At the SevenNet-0+D3(BJ) (machine-learned potential) level, monoclinic HfTiO$_4$ (hafnium titanate) (C2/m, monoclinic) shows a volume of 12.9 Å³/atom.
According to PBE+D3(BJ), a sheet of BiSb3S3Te3 (Cm) (2 layers) (remark: doubtful) has an electron affinity of 4.08 eV.
At the Tersoff (force field) level, a (010)-oriented monoclinic CSi$_2$ surface (C2/m, monoclinic) (6.5 Å thick layer) shows a surface energy of 1.55 J/m2.
At the PBEsol level, a (100)-oriented tetragonal LuOs$_2$Si$_2$ surface (I4/mmm, tetragonal) (6.2 Å thick layer) shows a work function of 4.58 eV.
At the PBEsol level, a manganese substitutional on magnesium (Mn_Mg) (4-fold site) in rhombohedral Mg2AuZnSn2 (R3m, No. 160) (1 in 8) shows a lattice constant a of 4.496 Å, a lattice constant c of 22.05 Å, a mean distance from the doped site to its 4 nearest neighbours of 2.715 Å and a change in volume per atom of -1.252 %.
At the LDA level, Te substituting for Br (2-fold site) in Mo2SBr2 (Cmcm) (1 in 12) (remark: doubtful: the moment doesn't fit the electron count, so bands are partly filled on this k-mesh) shows a net spin moment of the cell of 0.822 μB and a largest spin moment on one atom of 0.559 μB.
At the r2SCAN level, a (0001)-oriented omega-zirconium surface (8.3 Å thick layer) shows a work function of 3.33 eV. In experiments on Zr (P63/mmc), the work function is 4 eV.
According to PBE, a (0001)-oriented hexagonal Mn$_3$Pt surface (P6$_3$/mmc, hexagonal) (7.9 Å thick layer) (remark: doubtful) has a work function of 5.24 eV.